Simulation summary

Within PBEsol, ordered Hf0.25Ti0.75N (Cmmm) ((001) plane strained biaxially by +1%) is found to have a near-Fermi-level density of states (DOS, window half-width ≈ 0.2 eV) of 0.429 states/eV per atom, an E(ε) − E(0) of 3.413 meV/atom and a mean in-plane stress σ∥ (positive = tensile) of 5.634 GPa.